orthorhombic Al4ZnMgO8 (space group Amm2, #38) by PBEsol => mean distance from Zn to its 6 nearest neighbours 2.158 Å
triclinic CdZnAs8 (space group P-1, #2) by r2SCAN => mean distance from Zn to its 6 nearest neighbours 2.741 Å
monoclinic Mo4ZnMg3O16 (space group C2, #5) by HSE06 => mean distance from Zn to its 6 nearest neighbours 2.127 Å, mean distance from Mg to its 6 nearest neighbours 2.106 Å
orthorhombic Hf4ZnMgO10 (space group Amm2, #38) by r2SCAN => mean distance from Zn to its 6 nearest neighbours 2.183 Å
orthorhombic SnCdZn5O8 (space group Immm, #71) by HSE06 => mean distance from Zn to its 6 nearest neighbours 2.185 Å
MgZn2CdO4 (space group Pmmm) by PBEsol => mean distance from Zn to its 6 nearest neighbours 2.194 Å
beta-V2Zn2O7 by PBEsol => mean distance from Zn to its 6 nearest neighbours 2.113 Å